{"compound": "monoclinic Mg₂Cd₄Se₄TeS", "space_group": "Cm, monoclinic", "system": "constrained to the Mg₂Zn₄Se₄TeS lattice", "method": "PBEsol", "remark": "doubtful: a control may not isolate what it is meant to, or may not be quite as described", "theoretical band gap [eV]": 1.07}
{"compound": "rhombohedral BeHg₂Zn₂Se₅", "space_group": "R3m, rhombohedral", "method": "r²SCAN", "bulk modulus B0 [GPa]": 59}